Calculated properties

At the r2SCAN meta-GGA level, Al3Au2La (P6/mmm) shows a zz component of the Au electric-field-gradient tensor in its principal axis system of -17.7 ×10²¹ V/m² and a ηQ(Au) of 0.00. According to r2SCAN meta-GGA, B19 TiAu (Pmma) has a zz component of the Au electric-field-gradient tensor in its principal axis system of 14.8 ×10²¹ V/m² and a ηQ(Au) of 0.14.